Computed values

Within PBEsol+D3, Pb substituting for Ga (site 2 of 2) in InGaSe2 (P3m1) (1 in 8) (remark: doubtful: the moment doesn't fit the electron count, so bands are partly filled on this k-mesh) is found to have a calculated energy gap between occupied and unoccupied states of 0.000 eV.